Simulation summary

ωB97M-V/SMD//B3LYP-D4 run on Si–Si bond-breaking reaction in H2O solution between the OH⁻ anion and a corner SiF-Si unit of the H-saturated Si10 cage representing a silicon (111) facet, 3 further explicit waters, etchant at 1 mol/L, associative path (remark: this method missed its lab check) finished: Gibbs energy of the reactant complex relative to the separated reactants (25 °C) = 31.1 kJ/mol, Gibbs energy of the first transition state relative to the separated reactants (Si-O forms, 25 °C) = 49.0 kJ/mol, Gibbs energy of the first intermediate relative to the separated reactants (adduct, 25 °C) = -20.7 kJ/mol, Gibbs energy of the second intermediate relative to the separated reactants (with the bond broken and a new group on the center, 25 °C) = -6.8 kJ/mol, Gibbs energy of the third transition state relative to the separated reactants (H transfer, 25 °C) = 9.9 kJ/mol, Gibbs energy of the product complex relative to the separated reactants (25 °C) = -91.3 kJ/mol
ωB97M-V/C-PCM//B3LYP-D4 run on aqueous cleavage of the Hf-O bond of Hf(OH)3-OTi(OH)3 (a cluster model of doped or mixed HfO2) by HF2⁻, 3 further explicit waters, etchant at 1 mol/L, a path on which the metal first binds the new group (remark: this method missed its lab check; includes the metal's uptake of water; the metal may hold too few waters; forms with a further bridge, which can be much lower, were left out) finished: Gibbs energy of the reactant complex relative to the separated reactants (25 °C) = -34.2 kJ/mol, Gibbs energy of the first intermediate relative to the separated reactants (with the bond whole and a new group other than water on the metal, 25 °C) = -124.1 kJ/mol, Gibbs energy of the second transition state relative to the separated reactants (Hf-F forms, 25 °C) = -69.0 kJ/mol, Gibbs energy of the second intermediate relative to the separated reactants (with the bond whole and a new group other than water on the metal, 25 °C) = -164.6 kJ/mol, Gibbs energy of the third transition state relative to the separated reactants (3 H transfers, 25 °C) = -86.1 kJ/mol, Gibbs energy of the third intermediate relative to the separated reactants (with the bond whole and a new group other than water on the metal, 25 °C) = -129.7 kJ/mol